Computed values

Q: What does DFT-r2SCAN give for Ag4In5 (C2/m)?
A: The mean net atomic charge of Ag from Bader analysis is -0.33 e and the mean net atomic charge of In from Bader analysis is 0.27 e.

Q: What does DFT-r2SCAN give for IrPdCuSn (F-43m)?
A: The Ir 5d PDOS at EF (states/eV/Ir atom) is 0.68, the Pd 4d PDOS at EF (states/eV/Pd atom) is 0.34, the Cu 3d PDOS at EF (states/eV/Cu atom) is 0.13, the Sn 5s PDOS at EF (states/eV/Sn atom) is 0.045 and the Sn 5p PDOS at EF (states/eV/Sn atom) is 0.32.

Q: What does DFT-r2SCAN give for Yb2TcH6 (Fm-3m)?
A: The Yb 5d PDOS at EF (states/eV/Yb atom) is 0.033, the Yb 4f PDOS at EF (states/eV/Yb atom) is 5.22, the Tc 4d PDOS at EF (states/eV/Tc atom) is 0.19 and the H 1s PDOS at EF (states/eV/H atom) is 0.012.

Task: estimate the r2SCAN+U shifted to the HSE06 gap result for LiZnFeF6 (P321).
Answer: direct absorption edge (α = 1 μm⁻¹) 5.16 eV, computed energy difference ΔE (absorption onset minus band gap) 0.04 eV, direct absorption edge (α = 10 μm⁻¹) 6.10 eV, absorption coefficient at 589 nm from direct transitions 0.00 per μm and theoretical maximum power conversion efficiency of a 0.5 μm thick solar cell from direct absorption 0.0 %

Task: estimate the r2SCAN+rVV10 result for Rb2TiIBr5 (I4mm).
Answer: shear modulus of elasticity 8.4 GPa, Young's modulus (Y) 21.5 GPa, Poisson ratio (ν) 0.28, mass per unit volume 4.18 g/cm³, bulk modulus −V(∂P/∂V) 16.4 GPa and elastic anisotropy index Aᵁ 0.89

Task: estimate the r2SCAN+U result for NiScF5 (C2/c).
Answer: conduction-band density-of-states effective mass 14 mₑ, conduction band effective density of states Nc at 300 K 1.3e+21 cm⁻³, separation between the lowest conduction band and the next one of the same spin 0.21 eV, valence-band hole effective mass 22 mₑ, hole DOS effective mass 22 mₑ and hole effective density of states (Nv) at 300 K 2.6e+21 cm⁻³

Q: What does r2SCAN+rVV10 give for BaSrIr2Si2 (P4mm)?
A: The bulk modulus K is 41 GPa.

Task: estimate the DFT-r2SCAN result for Pr2AuP3 (Pnma).
Answer: ⟨V_Bader⟩(Pr) 20.1 Å3, ⟨V_Bader⟩(Au) 22.9 Å3 and ⟨V_Bader⟩(P) 23.8 Å3

Q: What does DFT-r2SCAN give for YW2Si2 (I4/mmm)?
A: The Y 4d PDOS at EF (states/eV/Y atom) is 0.49, the W 5d PDOS at EF (states/eV/W atom) is 1.10 and the Si 3p PDOS at EF (states/eV/Si atom) is 0.13.

Task: estimate the DFT-r2SCAN result for Sr2RhZn3 (Pmm2).
Answer: CIELAB lightness L* 82, redness (a*) -1, b* (CIELAB color) 2 and chroma C* 2

Task: estimate the DFT-r2SCAN result for Sr8Ca2Ag (Immm).
Answer: electron occupation of the 4d subshell per silver atom 9.9 and EF-referenced center of mass of the occupied Ag 4d partial DOS -4.94 eV

Q: What does DFT-r2SCAN give for huntite-type YbAl3(BO3)4?
A: The electron occupation of the 5d subshell per ytterbium atom is 1.0, the mean energy of the filled ytterbium 5d states measured from the valence band edge is -3.32 eV, the electron occupation of the 4f subshell per ytterbium atom is 13, the mean energy of the filled ytterbium 4f states measured from the valence band edge is -1.75 eV, the electron occupation of the 3p subshell per aluminum atom is 0.7 and the mean energy of the filled aluminum 3p states measured from the valence band edge is -4.51 eV.

Q: What does DFT-r2SCAN give for YSc2O4 (Cmcm)?
A: The imaginary part of the interband dielectric function at 3 eV is 0.45 and the imaginary part of the interband dielectric function at 5 eV is 0.06.

Q: What does DFT-r2SCAN give for CaAg3Ga2 (P6/mmm)?
A: The NN Ag–Ga separation is 2.69 Å and the NN Ca–Ga separation is 3.27 Å.

Task: estimate the DFT-r2SCAN result for Li2Sm2Ge3 (Cmcm).
Answer: mean net atomic charge of Li from Bader analysis 0.83 e, mean net atomic charge of Sm from Bader analysis 1.44 e and mean net atomic charge of Ge from Bader analysis -1.51 e

Task: estimate the r2SCAN+rVV10 result for La6AsP2Se3 (C2/m).
Answer: La 5d PDOS at EF (states/eV/La atom) 0.60, La 4f PDOS at EF (states/eV/La atom) 0.096, As 4s PDOS at EF (states/eV/As atom) 0.001, As 4p PDOS at EF (states/eV/As atom) 0.073, P 3p PDOS at EF (states/eV/P atom) 0.056 and Se 4p PDOS at EF (states/eV/Se atom) 0.061